Computed values

We ran RPBE ΔSCF on r2SCAN+rVV10 geometries on a C atom (bonded to 2 H and 2 C) of intact adsorbed EtCOOH on clean RuAl(110) (surface coverage 1.00 nm⁻²) (remark: not checked against measurements) and found that its core-level C 1s binding-energy shift (relative to C bonded to 2 H and 2 C in gaseous EtCOOH, after adding the adsorbate-free surface's work function) is -1.65 eV.